* LaYGeSe [R3m], (11-20) surface, 4.2 Å film: HSE12s E_vac − E_CBM 2.91 eV
* Cd4ZnS3Se2 [Cm], (010) surface, 8.2 Å film: hybrid DFT (HSE06) E_vac − E_CBM 3.89 eV
* YAgS2 [P-421m], (001) surface, 4.1 Å film: r2SCAN+SOC E_vac − E_CBM 3.35 eV
* CsNaZnS2, (001) film, about 8 Å thick (on the ordered crystal's own axes), with O for the outermost S: DFT-PBEsol E_vac − E_CBM 1.66 eV